Simulation summary

DFT-PBEsol predicts that Ga substituting for Ge in GeSi2N4 (space group Cc) (1 in 4) has a unit-cell edge length a of 6.541 Å, a lattice constant b of 9.363 Å, a c of 5.692 Å, an average distance from the dopant site to its 4 nearest neighbors of 1.889 Å and a relative change in mean atomic volume of 0.754 %. rev-vdW-DF2 predicts that CdI2-type NiO$_2$ has a unit-cell edge length a of 2.812 Å, a c of 4.312 Å, a calculated density of 5.101 g cm⁻³, a mean nearest-neighbour distance of 1.877 Å and an average distance from Ni to its 6 nearest neighbors of 1.877 Å.